Computed values

According to HSE06+D3(BJ), AgHSe [Aem2] (remark: doubtful: it relaxed to a cell whose proportions differ from the given one's by over 8%; without LO-TO splitting) has a highest zone-center phonon of 2365 cm-1.